DFT results

PbMgBr4 (P2/c) by r²SCAN+rVV10 => density 5.14 g/cm³, energy above competing phases 50 meV/atom, cohesive energy 3.14 eV/atom
ZrSnB2O6 (R-3, no. 148) by r2SCAN meta-GGA => density 4.48 g/cm³, energy above competing phases 81 meV/atom, cohesive energy 6.46 eV/atom
MAX-phase GaZr2C by r2SCAN meta-GGA => density 6.45 g/cm³, energy above competing phases 37 meV/atom, states at Fermi level 0.29 per eV per atom
ThCs2Br6 (Fm-3m, no. 225) by r²SCAN+rVV10 => density 4.73 g/cm³, energy above competing phases -70 meV/atom, cohesive energy 3.95 eV/atom
Pt2MgGd (Fm-3m, no. 225) by r2SCAN meta-GGA => density 12.44 g/cm³, energy above competing phases 98 meV/atom, cohesive energy 5.27 eV/atom, states at Fermi level 0.42 per eV per atom
lithium tetrahydridoborate (LiBH4) (P4_2/nmc, no. 137) by r2SCAN meta-GGA => density 0.78 g/cm³, energy above competing phases 31 meV/atom, cohesive energy 3.19 eV/atom [lab value: LiBH4 (orthorhombic, Pnma): density = 0.66 g/cm³]
MnAsO4·H2O (C2/c, no. 15) by r²SCAN+U+rVV10 => density 3.74 g/cm³, energy above competing phases -15 meV/atom
calcium manganese oxide (CaMnO3) (R-3, no. 148) by r2SCAN meta-GGA => density 4.14 g/cm³, cohesive energy 5.34 eV/atom
NaSrSb (P4/nmm) by r2SCAN meta-GGA => density 3.98 g/cm³, energy above competing phases 25 meV/atom, cohesive energy 2.81 eV/atom
iron difluoride (FeF2) (P-3m1, no. 164) by r²SCAN+rVV10 => density 4.37 g/cm³, energy above competing phases 121 meV/atom, cohesive energy 4.50 eV/atom [lab value: FeF2 (P42/mnm): cohesive energy = 4.29 eV per atom (heats of formation); FeF2 (rutile, P42/mnm): density = 4.28 g/cm³]
ordered Ba0.5Sr0.5Fe2O4 (P-31m, no. 162) by DFT (PBE) => density 4.59 g/cm³, energy above competing phases -59 meV/atom, cohesive energy 5.31 eV/atom
Pt13Pd2U2Th3 (C2/m, no. 12) by r²SCAN+rVV10 => density 17.91 g/cm³, energy above competing phases 9 meV/atom, cohesive energy 6.98 eV/atom, states at Fermi level 0.48 per eV per atom